DFT results

We ran r2SCAN+rVV10 on monoclinic PaOBr3 (C2/m) and found that its elastic constant C11 is 24.6 GPa, its elastic constant C12 is 6.0 GPa, its elastic constant C13 is 9.8 GPa, its elastic constant C22 is 98.0 GPa, its elastic constant C23 is 10.3 GPa and its elastic constant C33 is 27.7 GPa.
We ran r2SCAN meta-GGA on orthorhombic Hf3V2Ga6 (Pmmn) and found that its average partial charge on hafnium by Bader partitioning is 1.33 e, its average partial charge on vanadium by Bader partitioning is 0.56 e and its average partial charge on gallium by Bader partitioning is -0.85 e.
When triclinic KAsClF3 (P-1) is calculated with r2SCAN meta-GGA, the elastic constant C44 is 8.7 GPa, the elastic constant C55 is 8.1 GPa, the elastic constant C66 is 9.9 GPa, the elastic constant C14 is 0.0 GPa, the elastic constant C15 is -5.1 GPa and the elastic constant C16 is -1.2 GPa.
When tetragonal Pd2CuAl (P4/mmm) is calculated with r2SCAN meta-GGA, the Pd 4d orbital occupancy per atom is 9.4, the occupied Pd 4d band centre relative to EF is -3.71 eV, the Cu 3d orbital occupancy per atom is 9.8, the occupied Cu 3d band centre relative to EF is -2.48 eV, the Al 3p orbital occupancy per atom is 2.2 and the occupied Al 3p band centre relative to EF is -4.32 eV.
We ran r2SCAN+rVV10 shifted to the HSE06 gap on hexagonal BaCaAsH (P63mc) and found that its calculated absorption onset energy minus bandgap is 0.07 eV, its direct absorption onset at α = 10 μm⁻¹ is 2.79 eV, its α at 589 nm (direct transitions only) is 0.00 per μm and its ideal solar cell efficiency for a 0.5 μm thick absorber with direct absorption only is 12.8 %.
We ran r2SCAN meta-GGA on orthorhombic WMo2MnB4 (Amm2) and found that its elastic constant C44 is 215 GPa, its elastic constant C55 is 205 GPa and its elastic constant C66 is 239 GPa.
When rhombohedral Sc3Pt2 (R-3) is calculated with r2SCAN meta-GGA, the spectral width of the hyperbolic regime is 0.00 eV and the average imaginary part of the interband relative permittivity (800–2500 nm) is 44.
When Sb-121 Mossbauer data on trigonal KVSbI6 (P312) is calculated with r2SCAN+rVV10, the Sb IS vs. InSb is -8.50 mm/s, the electric quadrupole interaction parameter eQV_zz for antimony is -0.72 mm/s, the electric field gradient Vzz at Sb is 1.64 ×10²¹ V/m² and the asymmetry parameter of the electric field gradient at Sb is 0.15.
We ran r2SCAN meta-GGA on monoclinic Ca5Rh2 (C2/m) and found that its density of electronic states at εF is 0.61 per eV per atom.
We ran r2SCAN meta-GGA on Sr2PtGa3 (Fmmm) and found that its product of resistivity and electron mean free path along the least favourable axis is 54.4 ×10⁻¹⁶ Ω m².
When rhombohedral W6Mn7 (R-3m) is calculated with r2SCAN meta-GGA, the G is 129 GPa, the Young's modulus is 314 GPa, the Poisson's ratio (μ) is 0.22, the crystallographic density Dx is 13.8 g/cc, the bulk modulus under hydrostatic loading is 185 GPa and the universal elastic anisotropy index is 0.09.
We ran r2SCAN+rVV10 on monoclinic Bi3CmS6 (P21/m) and found that its average atomic basin volume of bismuth from Bader analysis is 22.7 Å3, its Bader basin volume averaged over Cm sites is 19.2 Å3 and its average atomic basin volume of sulfur from Bader analysis is 27.7 Å3.
When monoclinic K3La2ErSe6 (C2/m) is calculated with r2SCAN+rVV10, the enthalpy of formation is -2.07 eV per atom.
When tetragonal Ca5Ag2Sb (I4/mcm) is calculated with r2SCAN meta-GGA, the minimum Ag–Ag interatomic distance is 2.79 Å, the shortest Ca–Ag bond length is 3.17 Å and the shortest Ca–Sb bond length is 3.37 Å.
When Ta2Fe3Ge (P63/mmc) is calculated with r2SCAN meta-GGA, the plasma frequency is 2.10 eV, the rms band velocity at the Fermi level is 1.61 ×10⁵ m/s, the product of electrical resistivity ρ and carrier mean free path λ is 19.7 ×10⁻¹⁶ Ω m², the lowest plasma frequency ωp is 1.88 eV, the maximum plasma frequency is 2.49 eV and the figure of merit ρλ along the optimal transport axis is 15.5 ×10⁻¹⁶ Ω m².
When monoclinic SrMg9Cu3 (C2/m) is calculated with r2SCAN meta-GGA, the minimum Cu–Cu interatomic distance is 2.74 Å, the shortest Mg–Cu bond length is 2.74 Å and the shortest Sr–Mg bond length is 3.46 Å.
We ran r2SCAN meta-GGA on trigonal BaMgAg2Zn2 (P-3m1) and found that its elastic constant C11 is 95.4 GPa, its elastic constant C12 is 40.9 GPa, its elastic constant C13 is 26.8 GPa, its elastic constant C33 is 72.1 GPa, its elastic constant C44 is 11.5 GPa and its elastic constant C14 is 2.7 GPa.
We ran r2SCAN meta-GGA on hexagonal Sc3PdAuIn3 (P-6) and found that its spectral width of the hyperbolic regime is 0.00 eV and its average imaginary part of the interband relative permittivity (800–2500 nm) is 40.
We ran r2SCAN meta-GGA on hexagonal BaSrPt4Sn2 (P-6m2) and found that its product of resistivity and electron mean free path along the least favourable axis is 118 ×10⁻¹⁶ Ω m².
When Ca2PdCu3Ge4 (P-4m2) is calculated with r2SCAN meta-GGA, the volume is 17.6 Å3/atom.
When BaPdRhO6 (P312) is calculated with r2SCAN meta-GGA, the effective mass of electrons is 14.00 m₀.
We ran r2SCAN meta-GGA on orthorhombic Y2Al2Sn (Cmmm) and found that its unscreened Drude plasma energy is 3.93 eV, its minimum principal-axis bare plasma energy ħω_p,min is 2.94 eV, its lowest plasmon excitation energy is 14.48 eV, its plasmonic quality factor −ε1/ε2 at 633 nm is 0.09, its solar absorptance at zero transmittance is 43 % and its visible light transmission (VLT) through a 10 nm film is 20 %.
When La2ScMg (P4mm) is calculated with r2SCAN meta-GGA, the net spin moment is 0.00 Bohr magnetons per atom.
We ran r2SCAN meta-GGA on Mg6AgAl2 (P-62m) and found that its absorption cross section per unit volume of a small sphere in water from 400 to 700 nm is 6.5 μm²/μm³ and its absorption cross section per unit volume of a small sphere in water from 700 to 1350 nm is 1.7 μm²/μm³.
We ran r2SCAN meta-GGA on hexagonal Zr3Ni2PtZn3 (P-62m) and found that its absorption cross section per unit volume of a small sphere in water from 400 to 700 nm is 13 μm²/μm³ and its absorption cross section per unit volume of a small sphere in water from 700 to 1350 nm is 6.4 μm²/μm³.
When monoclinic TlSrF5 (C2/c) is calculated with r2SCAN shifted to the HSE06 gap, the n∞ is 1.47, the ion-clamped dielectric constant is 2.17, the index of refraction at 589 nm is 1.49, the Δn (long-wavelength limit) is 0.039, the refractive-index anisotropy at 589 nm is 0.042 and the Abbe number Vd is 49.
When orthorhombic Y4CBiSb (Cmcm) is calculated with r2SCAN+rVV10, the elastic constant C11 is 124 GPa, the elastic constant C12 is 47.4 GPa, the elastic constant C13 is 32.7 GPa, the elastic constant C22 is 144 GPa, the elastic constant C23 is 47.5 GPa and the elastic constant C33 is 123 GPa.
We ran r2SCAN meta-GGA on tetragonal Gd2O2Te (I4/mmm) and found that its effective mass of electrons is 2.50 m₀.
When monoclinic SrAlF5 (C2/c) is calculated with r2SCAN meta-GGA, the Al NQCC (absolute value) is 10.2 MHz and the highest Al NQR frequency is 2.76 MHz.
We ran r2SCAN+rVV10 shifted to the HSE06 gap on monoclinic Rb2SrPuBr8 (P2/m) and found that its calculated absorption onset energy minus bandgap is 0.14 eV, its direct absorption onset at α = 10 μm⁻¹ is 4.20 eV, its α at 589 nm (direct transitions only) is 4.7 per μm and its ideal solar cell efficiency for a 0.5 μm thick absorber with direct absorption only is 24.3 %.
We ran r2SCAN meta-GGA on SiO2 (P-1) and found that its electron DOS effective mass is 0.65 m₀, its effective DOS Nc (T = 300 K) is 1.3e+19 cm^-3, its ΔE to next CB is 0.51 eV, its hole effective mass is 15 m₀, its density-of-states mass md* for holes is 6.7 m₀ and its effective density of states for holes at T = 300 K is 4.4e+20 cm^-3.
When tetragonal CsKGeBr4 (I4mm) is calculated with r2SCAN+rVV10, the hole effective mass in the ab plane is 0.11 m₀.